Simulation summary

When AlH2(EtCp) adsorbed on Al-terminated NiAl(100) is calculated with rev-vdW-DF2 (remark: this method missed its lab check on binding energies; an adsorbate's ring lies on the surface, and has nearly left its metal), the harmonic free energy of adsorption at 10 Pa (200 °C) is -1.93 eV, the harmonic free energy of adsorption at 10 Pa (300 °C) is -1.59 eV and the harmonic free energy of adsorption at 10 Pa (400 °C) is -1.25 eV.
When AlH2Cp adsorbed on Al/Cu-terminated θ-CuAl2(101) is calculated with rev-vdW-DF2 (remark: this method missed its lab check on binding energies), the harmonic free energy of adsorption at 10 Pa (200 °C) is -0.21 eV, the harmonic free energy of adsorption at 10 Pa (300 °C) is 0.05 eV and the harmonic free energy of adsorption at 10 Pa (400 °C) is 0.32 eV.
We ran rev-vdW-DF2 on Si/Ti-terminated Ti5Si3(0001) with adsorbed Ti(N(CH3)2)4 (remark: this method missed its lab check on binding energies) and found that its harmonic free energy of adsorption at 10 Pa (200 °C) is -1.34 eV, its harmonic free energy of adsorption at 10 Pa (300 °C) is -0.96 eV and its harmonic free energy of adsorption at 10 Pa (400 °C) is -0.58 eV.
We ran rev-vdW-DF2 on adsorbed NH3 on the Al/Cu-terminated (001) facet of the η2 phase of CuAl (lattice parameters a > c > b) (remark: this method missed its lab check on binding energies) and found that its harmonic free energy of adsorption at 10 Pa (200 °C) is 0.03 eV, its harmonic free energy of adsorption at 10 Pa (300 °C) is 0.25 eV and its harmonic free energy of adsorption at 10 Pa (400 °C) is 0.47 eV.
When adsorbed Al(Me-amd)Cl2 on RhAl(110) with Al/Rh termination (Me-amd: N,N'-dimethylacetamidinate) is calculated with rev-vdW-DF2 (remark: this method missed its lab check on binding energies), the harmonic free energy of adsorption at 10 Pa (200 °C) is -0.20 eV and the harmonic free energy of adsorption at 10 Pa (300 °C) is 0.13 eV.
When CH3Br adsorbed on Si-terminated HfSi(210) (axes b < c < a) is calculated with r²SCAN+rVV10//rev-vdW-DF2 (remark: the same calculation in rev-vdW-DF2 missed its lab check on binding energies), the harmonic free energy of adsorption at 10 Pa (200 °C) is 0.19 eV, the harmonic free energy of adsorption at 10 Pa (300 °C) is 0.41 eV and the harmonic free energy of adsorption at 10 Pa (400 °C) is 0.63 eV.
When SiBr2Cl2 adsorbed at the Si-terminated ZrSi2(021) surface, indexed with c < a < b is calculated with optB88-vdW//rev-vdW-DF2 (remark: the same calculation in rev-vdW-DF2 missed its lab check on binding energies), the harmonic free energy of adsorption at 10 Pa (200 °C) is 0.74 eV, the harmonic free energy of adsorption at 10 Pa (300 °C) is 0.99 eV and the harmonic free energy of adsorption at 10 Pa (400 °C) is 1.25 eV.
When Pt(CH2CHCH2)2* on Pt(111) is calculated with optB88-vdW//rev-vdW-DF2 (remark: the same calculation in rev-vdW-DF2 missed its lab check on binding energies), the harmonic free energy of adsorption at 10 Pa (200 °C) is -1.83 eV, the harmonic free energy of adsorption at 10 Pa (300 °C) is -1.53 eV and the harmonic free energy of adsorption at 10 Pa (400 °C) is -1.23 eV.
When SiHI3 adsorbed on the Co/Si termination of CoSi2(110) is calculated with optB88-vdW//rev-vdW-DF2 (remark: the same calculation in rev-vdW-DF2 missed its lab check on binding energies; some starts fell apart, so it may be short-lived), the harmonic free energy of adsorption at 10 Pa (200 °C) is 0.21 eV, the harmonic free energy of adsorption at 10 Pa (300 °C) is 0.48 eV and the harmonic free energy of adsorption at 10 Pa (400 °C) is 0.75 eV.
We ran optB88-vdW//rev-vdW-DF2 on Al(CH2CHCH2)[N(CH3)2]2 adsorbed on Al-terminated Ni2Al3(10-11) (remark: the same calculation in rev-vdW-DF2 missed its lab check on binding energies) and found that its harmonic free energy of adsorption at 10 Pa (200 °C) is -1.72 eV, its harmonic free energy of adsorption at 10 Pa (300 °C) is -1.35 eV and its harmonic free energy of adsorption at 10 Pa (400 °C) is -0.99 eV.
We ran rev-vdW-DF2 on SiBrI3(ads) on Mo5Si3(110) with Si termination (remark: this method missed its lab check on binding energies) and found that its harmonic free energy of adsorption at 10 Pa (200 °C) is -1.20 eV, its harmonic free energy of adsorption at 10 Pa (300 °C) is -0.92 eV and its harmonic free energy of adsorption at 10 Pa (400 °C) is -0.64 eV.
When HCl adsorbed on the Al/Ru termination of RuAl(110) is calculated with optB88-vdW//rev-vdW-DF2 (remark: the same calculation in rev-vdW-DF2 missed its lab check on binding energies), the harmonic free energy of adsorption at 10 Pa (200 °C) is 0.58 eV, the harmonic free energy of adsorption at 10 Pa (300 °C) is 0.78 eV and the harmonic free energy of adsorption at 10 Pa (400 °C) is 0.98 eV.
When adsorbed HCHO on the Al-terminated ZrAl3(110) slab in the D0₂₃ structure is calculated with rev-vdW-DF2 (remark: this method missed its lab check on binding energies), the harmonic free energy of adsorption at 10 Pa (200 °C) is -0.60 eV, the harmonic free energy of adsorption at 10 Pa (300 °C) is -0.35 eV and the harmonic free energy of adsorption at 10 Pa (400 °C) is -0.11 eV.
We ran RPBE//rev-vdW-DF2 on atomic Br adsorbed on Sc/Si-terminated ScSi(010) (axes c < a < b) (remark: the same calculation in rev-vdW-DF2 missed its lab check on binding energies) and found that its harmonic free energy of adsorption at 10 Pa (200 °C) is -3.01 eV, its harmonic free energy of adsorption at 10 Pa (300 °C) is -2.81 eV and its harmonic free energy of adsorption at 10 Pa (400 °C) is -2.61 eV.
When MoH2Cp2 adsorbed on Mo(111) is calculated with rev-vdW-DF2 (remark: this method missed its lab check on binding energies; an adsorbate's ring lies on the surface, and has nearly left its metal; some starts fell apart, so it may be short-lived), the harmonic free energy of adsorption at 10 Pa (200 °C) is -4.04 eV, the harmonic free energy of adsorption at 10 Pa (300 °C) is -3.76 eV and the harmonic free energy of adsorption at 10 Pa (400 °C) is -3.48 eV.
When Ni(EtCp)2 adsorbed on Ni/Si-terminated NiSi(010) (axes b < a < c) is calculated with optB88-vdW//rev-vdW-DF2 (remark: the same calculation in rev-vdW-DF2 missed its lab check on binding energies), the harmonic free energy of adsorption at 10 Pa (200 °C) is -0.79 eV, the harmonic free energy of adsorption at 10 Pa (300 °C) is -0.45 eV and the harmonic free energy of adsorption at 10 Pa (400 °C) is -0.12 eV.
We ran RPBE//rev-vdW-DF2 on AlCl3* on Ni(111) (remark: the same calculation in rev-vdW-DF2 missed its lab check on binding energies; some starts fell apart, so it may be short-lived) and found that its harmonic free energy of adsorption at 10 Pa (200 °C) is 0.55 eV, its harmonic free energy of adsorption at 10 Pa (300 °C) is 0.79 eV and its harmonic free energy of adsorption at 10 Pa (400 °C) is 1.03 eV.
When cyclo[CH(CH2CH3)CH2CH2CH2CH2] adsorbed on Ir(100) is calculated with r²SCAN+rVV10//rev-vdW-DF2 (remark: the same calculation in rev-vdW-DF2 missed its lab check on binding energies), the harmonic free energy of adsorption at 10 Pa (200 °C) is 0.05 eV, the harmonic free energy of adsorption at 10 Pa (300 °C) is 0.31 eV and the harmonic free energy of adsorption at 10 Pa (400 °C) is 0.57 eV.
When AlF3* on Rh(100) is calculated with rev-vdW-DF2 (remark: this method missed its lab check on binding energies), the harmonic free energy of adsorption at 10 Pa (200 °C) is -0.16 eV, the harmonic free energy of adsorption at 10 Pa (300 °C) is 0.07 eV and the harmonic free energy of adsorption at 10 Pa (400 °C) is 0.30 eV.
We ran rev-vdW-DF2 on HCHO/ε-TaN(10-11) (N-terminated surface) (remark: this method missed its lab check on binding energies) and found that its harmonic free energy of adsorption at 10 Pa (200 °C) is -1.88 eV, its harmonic free energy of adsorption at 10 Pa (300 °C) is -1.61 eV and its harmonic free energy of adsorption at 10 Pa (400 °C) is -1.35 eV.
We ran r²SCAN+rVV10//rev-vdW-DF2 on cyclo[CH2CH2CH2CH2CH2] adsorbed on Mo/Si-terminated tetragonal MoSi2(110) (remark: the same calculation in rev-vdW-DF2 missed its lab check on binding energies) and found that its harmonic free energy of adsorption at 10 Pa (200 °C) is 0.51 eV, its harmonic free energy of adsorption at 10 Pa (300 °C) is 0.75 eV and its harmonic free energy of adsorption at 10 Pa (400 °C) is 0.98 eV.